Eu2Ti2O7 (europium titanium oxide) (Fd-3m); r²SCAN; C11: 328 GPa; C12: 123 GPa; C44: 103 GPa
ordered IrIn0.2Ga0.8 (P4/mmm); r²SCAN; C11: 369 GPa; C12: 140 GPa; C13: 184 GPa; C33: 317 GPa; C44: 69.1 GPa; C66: 80.6 GPa
intermetallic Cr2NiIr2 (C2/m); r²SCAN; C44: 179 GPa; C55: 107 GPa; C66: 164 GPa; C15: -28.6 GPa; C25: -2.8 GPa; C35: 13.7 GPa
PrMgSi2 (praseodymium magnesium silicide) (I41/amd); r²SCAN; C11: 141 GPa; C12: 39.9 GPa; C13: 38.1 GPa; C33: 185 GPa; C44: 54.5 GPa; C66: 60.7 GPa
Tb7RhI12 (terbium rhodium iodide) (R-3); r2SCAN+rVV10; C15: -0.8 GPa
barium orthotellurate (Fm-3m); r²SCAN (remark: elastically unstable); C11: 216 GPa; C12: 44.2 GPa; C44: -2.6 GPa
Li4Ca3Si2N6 (C2/m); r²SCAN; C11: 197 GPa; C12: 74.8 GPa; C13: 60.9 GPa; C22: 189 GPa; C23: 47.7 GPa; C33: 215 GPa
intermetallic VRhPtZn (P4mm); r²SCAN; C11: 382 GPa; C12: 90.0 GPa; C13: 164 GPa; C33: 289 GPa; C44: 116 GPa; C66: 73.1 GPa
NiRh4 (R-3m); r²SCAN; C11: 488 GPa; C12: 167 GPa; C13: 142 GPa; C33: 486 GPa; C44: 130 GPa; C14: -34.7 GPa
A15 Mo3Pt; r²SCAN; C11: 513 GPa; C12: 168 GPa; C44: 51.7 GPa
Ta4CoP (tantalum cobalt phosphide) (I422); r²SCAN; C11: 431 GPa; C12: 164 GPa; C13: 147 GPa; C33: 437 GPa; C44: 143 GPa; C66: 148 GPa
Nb2W5Mo5 (C2/m); r²SCAN; C44: 162 GPa; C55: 112 GPa; C66: 111 GPa; C15: -0.9 GPa; C25: 0.8 GPa; C35: -2.3 GPa
Ca3TeO6 (R-3); r²SCAN; C11: 193 GPa; C12: 70.3 GPa; C13: 81.3 GPa; C33: 155 GPa; C44: 48.4 GPa; C14: 0.8 GPa
Sc3Zr2Ni2 (C2/m); r²SCAN; C46: 5.1 GPa
intermetallic Li4Ba3Sn8 (C2/m); r²SCAN; C46: -4.1 GPa
MgSc2HfN4 (magnesium scandium hafnium nitride) (P2/m); r²SCAN; C46: -23.6 GPa
WMo4 (C2/m); r²SCAN; C46: -26.7 GPa
intermetallic WPt9Al2 (P4/mmm); r²SCAN; C11: 358 GPa; C12: 207 GPa; C13: 205 GPa; C33: 349 GPa; C44: 115 GPa; C66: 128 GPa
Ba2Pt4Ga3Ge (barium platinum gallium germanide) (P-4m2); r²SCAN; C11: 137 GPa; C12: 68.5 GPa; C13: 76.5 GPa; C33: 122 GPa; C44: 34.2 GPa; C66: 0.5 GPa
TiTaC2 (titanium tantalum carbide) (R-3m); r²SCAN; C11: 595 GPa; C12: 145 GPa; C13: 159 GPa; C33: 564 GPa; C44: 232 GPa; C14: 20.1 GPa
Y6ZrS8 (yttrium zirconium sulfide) (Fm-3m); r²SCAN; C11: 215 GPa; C12: 25.6 GPa; C44: 32.0 GPa
hexagonal Y3Ge5 (P-62c); r²SCAN; C11: 148 GPa; C12: 41.9 GPa; C13: 50.1 GPa; C33: 157 GPa; C44: 64.4 GPa
K2Zn(H2P2O7)2·2H2O (P-1); r²SCAN; C24: 4.3 GPa; C25: 2.8 GPa; C26: -0.5 GPa; C34: 7.3 GPa; C35: 4.5 GPa; C36: 0.8 GPa
Pd5B (palladium boride) (P21/c); r²SCAN; C46: -2.3 GPa